Calculated properties

| Crystal | Symmetry | System | Method | Volume per atom [Å³ per atom] |
|---|---|---|---|---|
| Si₅Sn | I4̄m2 | +3% (001) biaxial strain | DFT-PBEsol | 23 |
| LaIn3 | Pm-3m | +4.5% uniaxial strain along [110] | PET-OMAD-S (machine-learned potential) | 26 |